Computed values

Compound & System & Theory & Remark & Shortest bond from adsorbate N to surface Ta [Å] \\
\hline
trisilylamine adsorbed on bare θ-TaN(0001), ending in Ta & not dissociated, surface concentration 1.12E14 cm-2 & vdW-DF2 & the surface is metastable, as it has a lower form; at best metastable, as a reacted form is lower in r2SCAN+rVV10 & 2.27 \\